{"compound": "SnCo2As", "space_group": "P2_1/c, No. 14", "system": "(10-1) facet", "method": "r²SCAN+rVV10", "work function φ [eV]": 4.67}